Computed values

Q: What does LAK on r²SCAN geometries give for SiGe (F-43m) with Cd on 6.25% of the Si sites (1.5×10²¹ cm⁻³) (ordered alloy, periodic array of neutral dopants, at the undoped r2SCAN lattice, no spin-orbit coupling) (remark: not checked against measurements; its carriers are neither clearly free nor bound)?
A: The energy of the conduction valley at L relative to the band edge (undoped host) is 0.450 eV.

Q: What does HSE06-D3(BJ)//r²SCAN+rVV10 give for a neutral Ge atom on C's site in clean diamond(001)-2×1 (1.01 nm² slab cell) (remark: r2SCAN+rVV10 missed its lab check; includes a rearrangement of the surface)?
A: The segregation energy from the ninth atomic layer to the top atomic layer (negative if favourable) is -5.38 eV and the segregation energy from the ninth atomic layer to the third atomic layer (under a dimer row) (negative if favourable) is -1.03 eV.

Q: What does DFT (r2SCAN) give for an In atom (bonded to 6 O; to 5 O without the defect; 2.67 Å from the defect) at an O vacancy (charge 0; the missing O was bonded to 2 In and 1 Ga; nearest metals Ga at 1.6 Å, In at 1.7 Å, In at 2.7 Å, In at 2.9 Å and Ga at 3.4 Å) in non-crystalline In-Ga oxide of metal composition In:Ga = 1:2 (remark: such values missed their lab check, which had only other elements; a learned potential made the glass)?
A: The quadrupole coupling C_Q of ¹¹⁵In is -316 MHz and the field-gradient asymmetry η is 0.39.

Q: What does rev-vdW-DF2 give for the band of the bend of OH bonded to two Hf (the 2nd highest in wavenumber of 3 such; one mode per cell) at the reacting site after the step N-H* + HfCl4 → N-HfCl3* + HCl on aminated monoclinic HfO<sub>2</sub>(001) bearing 3.8 μ-NH<sub>2</sub> and 3.8 μ-OH per nm² (lateral cell size 1.1 nm²) (remark: such values missed their lab check in r2SCAN+rVV10; the product may have lower forms)?
A: The harmonic wavenumber is 1213 cm-1.

Q: What does r²SCAN+rVV10 on rev-vdW-DF2 geometries give for an ordered monolayer of the thiol C12H23F3S (R-SH → RS* + ½ H2, R = 12,12,12-trifluorododecyl) on unmodified silver (111) (3.97 molecules per square nanometre, with 2 in the computational cell) (remark: this kind of calculation missed its lab check; without the metal adatoms that real thiolates bind; such changes were mostly too negative)?
A: The change in work function on coating is 0.49 eV.

Task: estimate the LAK ΔSCF on r²SCAN geometries result for an O atom (of a hydroxyl; neighbours Zn at 1.99 Å (which has 4 O), Zn at 2.01 Å (4 O), Zn at 2.03 Å (5 O); H at 0.985 Å; 0.99 Å from the defect) at interstitial H (charge +1; as a hydroxyl; nearest metals Zn at 2.4 Å, Zn at 2.4 Å, Zn at 2.4 Å, Ga at 2.6 Å and Zn at 2.8 Å) in amorphous Ga-Zn oxide (Ga:Zn = 1:2) (remark: a learned potential made the glass; includes a lasting rearrangement of the glass; without the cell's charged background, about 0.2 eV higher per unit of positive charge).
Answer: core-level O 1s binding-energy shift (relative to its element's mean in the defect-free film) 0.90 eV

Task: estimate the LAK on r²SCAN geometries result for an In atom (bonded to 5 O and 1 H; to 6 O without the defect; 1.92 Å from the defect) at an O vacancy holding two H (charge 0; as two H on metals; the missing O was bonded to 4 In; nearest metals In at 2.2 Å, In at 2.2 Å, In at 2.2 Å, In at 2.4 Å and In at 3.7 Å) in non-crystalline In-Ga oxide of metal composition In:Ga = 3:1 (remark: such values missed their lab check, which had only other elements; a learned potential made the glass; the sign means little, as η is near 1).
Answer: quadrupole coupling C_Q of ¹¹⁵In -192 MHz

Q: What does binary-encounter-Bethe (BEB) theory on G0W0 levels//ωB97X-D3(BJ) give for gaseous MoCl2(NH2) (name: amidodichloromolybdenum) (remark: not checked against measurements)?
A: The peak total electron-impact ionization cross section is 15.3 Å² and the electron energy at the peak of the ionization cross section is 70 eV.

Task: estimate the HSE06 on r²SCAN geometries result for a Zn atom (bonded to 4 O; 3.76 Å from the defect) at an O vacancy (charge +2; the missing O was bonded to 2 Ga and 1 Zn; nearest metals Ga at 2.0 Å, Zn at 2.2 Å, Ga at 2.2 Å, Ga at 2.9 Å and Ga at 2.9 Å) in amorphous In-Ga-Zn oxide (In:Ga:Zn = 1:3:2) (remark: such values missed their lab check; a learned potential made the glass; the sign means little, as η is near 1).
Answer: quadrupole coupling C_Q of ⁶⁷Zn -29.3 MHz

Q: What does RPBE give for an ordered alloy formed by replacing 1 out of every 8 In atoms with Ge in indium phosphide (InP) (F-43m, cubic) (charge-neutral In<sub>7</sub>GeP<sub>8</sub> cell with F-43m symmetry)?
A: The mean lattice constant a (of the host's cell) is 5.995 Å.

Task: estimate the r²SCAN+rVV10 result for O-deficient, Al-doped monoclinic HfO<sub>2</sub> (P21/c), 12.5% of cation sites holding Al and 3.12% of O sites empty for charge neutrality (film constrained in plane to the (111) net of the polar phase, biaxially strained by -2%, own lowest-energy orientation, alloy modeled by one Hf<sub>28</sub>Al<sub>4</sub>O<sub>62</sub> SQS) (remark: not checked against measurements).
Answer: calculated band gap (counting any defect levels) 4.22 eV

Q: What does rev-vdW-DF2 give for O out-diffusion at the stepped Ru(10-15) surface (adsorbed oxygen at 14.8 atoms per nm² (15 per cell), only the most loosely bound atom below the surface, moving from its most favorable site between 2.15 and 4.3 Å deep to the most favorable one at most 2.15 Å deep) (remark: not checked against measurements)?
A: The overall barrier (without zero-point energy) is 1.46 eV, the zero-point correction to the barrier is -0.04 eV and the rate prefactor (300 °C) is 9.3e+12 s⁻¹.

Q: What does PBEsol on HSE06 geometries give for a substitutional Cr impurity at the Ti site (CrTi) in tetragonal SrTiO<sub>3</sub> (I4/mcm, tetragonal) (charge -1, spin 3/2, about C1 symmetry, nucleus: Ti with 6 O at 1.91 to 2.02 Å, 3.88 Å from the atom with the most spin, mean of 3 alike) (remark: some of the distortion may be the host's own; its structure isn't quite that of the measured centre)?
A: The net spin on the atom (in its Voronoi cell) is 0.032 electrons.

Task: estimate the DFT (r2SCAN) result for S on C's site next to a vacancy of C in 4H-SiC (P63mc) (4H polytype, charge +1, Cs symmetry).
Answer: mean distance from S to 3 Si neighbours (for the defect's S) 2.157 Å and net spin moment 1 μB

Task: estimate the DFT (r2SCAN) result for a substitutional Ga impurity at the Zr site (GaZr) in monoclinic ZrO<sub>2</sub> (N↑ − N↓ equivalent to 3 μB at q = +2 and 2 μB at q = +1) (remark: the same atoms are lower as another defect; one charge would lose its carrier to a band; the host itself traps this carrier about as well; this method missed its lab check).
Answer: transition level above valence band (+2/+1) -0.28 eV and transition level below conduction band (+2/+1) 4.43 eV

Task: estimate the DFT (r2SCAN) result for the In–H complex (In<sub>Zn</sub>–H<sub>i</sub>) in cubic ZnSe (charge 0, C3v symmetry, atom: the defect's H, with 1 In as neighbours).
Answer: on-site force constant (stiffest axis, with all other atoms held) 8.47 eV/Å², on-site force constant (middle axis, with all other atoms held) 1.73 eV/Å², on-site force constant (softest axis, with all other atoms held) 1.73 eV/Å² and harmonic zero-point energy with H less that with D 52 meV